Simulation summary

Within PBEsol, Fe3Ni3C2 in P312 (2 + 2 superlattice) is found to have a density of states within about 0.4 eV of the Fermi level of 0.838 states/eV per atom and a spin polarisation near the Fermi level of -23.88 %.
Cu3PtCo2 in Amm2, no. 38 was studied in PBEsol, where its density of states within about 0.4 eV of the Fermi level equals 0.913 states/eV per atom, its spin polarisation near the Fermi level equals -59.86 % and its largest spin moment on one atom equals 1.725 μB.
Within AM05, Ti6HfAl in P-6m2 (1 + 1 superlattice) is found to have a density of states within about 0.4 eV of the Fermi level of 1.149 states/eV per atom.
CuScSi in Pnma, no. 62 was studied in r²SCAN, where its density of states within about 0.4 eV of the Fermi level equals 0.352 states/eV per atom.
GaAu3Te4 in I-42m, no. 121 was studied in r²SCAN, where its density of states within about 0.4 eV of the Fermi level equals 0.476 states/eV per atom.
HfW2N in P4/nmm was studied in rev-vdW-DF2, where its density of states within about 0.4 eV of the Fermi level equals 0.488 states/eV per atom.
SrCaPt4Sb4 in P4/nmm (2 + 2 superlattice) was studied in r²SCAN, where its density of states within about 0.4 eV of the Fermi level equals 0.446 states/eV per atom.
AlCoSi in P4/nmm, no. 129 was studied in PBEsol, where its density of states within about 0.4 eV of the Fermi level equals 0.516 states/eV per atom.